First-principles data

crystal; symmetry; system; method; result
Hf2TaSe4Te2; C2/m; +2.25% shear strain between [010] and [001]; rev-vdW-DF2; "density of states within about 0.2 eV of the Fermi energy 0.400 states/eV per atom; strain energy per atom 1.283 meV atom⁻¹; σ_shear 0.719 GPa"
tetragonal RhPdAs; P4/nmm, No. 129; -; r2SCAN+rVV10; density of states within about 0.2 eV of the Fermi energy 0.145 states/eV per atom